ZnTiPt6 (space group P4/mmm) was studied in GGA-PBEsol, where its V/N equals 14.7 Å³/atom.